crystal  space group  system  theory  mobility of electrons in the cell [cm²/(V s)]  mobility of holes in the cell [cm²/(V s)]
Ga8Sn3Te17  P4  light: sun, lifetime: 1, gap: HSE06, bands: semilocal  AMSET (on r2SCAN's bands)  66.6  21.6